Computed values

NiCu₅Au₆ (space group Immm) by r2SCAN meta-GGA -> real part of the dielectric function at 633 nm -12, absorptive part ε_2 of the complex permittivity for 633 nm light 12
CaLaRh2Al (space group Imm2) by r2SCAN meta-GGA -> mean atomic volume 21.4 A^3/atom
Mn₂SnS₄ (space group Fd-3m) by r2SCAN meta-GGA -> enthalpy of formation -0.80 eV/atom
K2CeCu2S4 (space group C2/m) by r2SCAN meta-GGA -> 3p orbital population per K atom (occupied states) 6.0, occupied K 3p band centre relative to the VBM -14.25 eV, 5d orbital population per Ce atom (occupied states) 2.2, 4f orbital population per Ce atom (occupied states) 1.0, occupied Ce 4f band centre relative to the VBM -1.30 eV, 3d orbital population per Cu atom (occupied states) 9.7